Calculated properties

SnTa<sub>3</sub> (P4/mmm), neutral Sn-on-Ta antisite (site 2 of 2), cell size N<sub>atoms</sub> = 32 by TASK → near-Fermi-level density of states (DOS, window half-width ≈ 0.4 eV) 0.526 states/eV per atom
Cu<sub>2</sub>MgSiS<sub>2</sub>Se<sub>2</sub> (Fmm2) by PBEsol → hole effective mass (harmonic mean over directions) 0.463 m_e, Voigt–Reuss–Hill shear modulus 26.93 GPa, isotropic Young's modulus in the Voigt–Reuss–Hill (VRH) scheme 72.16 GPa, VRH Poisson's ratio 0.340, speed of sound (longitudinal, polycrystalline) 5.135 km/s
B2 CuGd, (110) facet, 14.6 Å slab by r2SCAN → near-Fermi-level density of states (DOS, window half-width ≈ 0.2 eV) 0.811 states/eV per atom, spin polarization P close to the Fermi level 14.51 %, largest atomic spin magnetic moment 7.275 Bohr magnetons
ordered In<sub>0.75</sub>Al<sub>0.25</sub>As (P-4m2), neutral interstitial In, relative to the pure elements, supercell of 32 atoms by PBEsol (remark: doubtful) → defect formation energy 2.8 eV
Ga<sub>2</sub>In<sub>2</sub>SSe<sub>3</sub> (Pm) by PET-OMat-S+D3(BJ) (machine-learned potential) → lowest Γ-point phonon frequency excluding acoustic modes (imaginary reported as negative) 45.78 cm-1
chalcopyrite-ordered In<sub>0.5</sub>Ga<sub>0.5</sub>As, (110) facet, 6.2 Å slab by PBEsol → E<sub>surf</sub> 0.6 J/m²
AuYbSb, (10-10) slab, thickness ~8 Å, Pd replacing the outermost Au atoms by HSE06 → electron work function 4.8 eV
AuMn<sub>2</sub>C (P6<sub>3</sub>/mmc) by r2SCAN → near-Fermi-level density of states (DOS, window half-width ≈ 0.4 eV) 0.368 states/eV per atom, spin polarization P close to the Fermi level -44.63 %, largest atomic spin magnetic moment 2.823 Bohr magnetons
Zn<sub>4</sub>Au<sub>3</sub>Rh<sub>2</sub> (P-3m1), neutral Rh-on-Au antisite (next to 6 Rh and 8 Zn), relative to the pure elements, supercell of 36 atoms by r²SCAN+SOC (remark: doubtful: it includes the strain energy of another functional's geometry) → defect formation energy -0.5 eV
Ir<sub>3</sub>MoTi<sub>4</sub> (I4/mmm), (100) facet, 8.8 Å slab by r2SCAN → mean nearest-neighbour distance 2.606 Å, vertical distance between the film's topmost and bottommost nuclei 6.687 Å, minimum interatomic distance 2.528 Å
CsRu2As2 (I4/mmm), (101) surface, 3.9 Å film by PBEsol+DMFT → calculated band-gap energy 0.0 eV
Sn<sub>6</sub>Au<sub>3</sub>Ni<sub>2</sub>Pd (P-3m1), (10-10) facet, 7.1 Å slab by HSE06 → electron work function 4.2 eV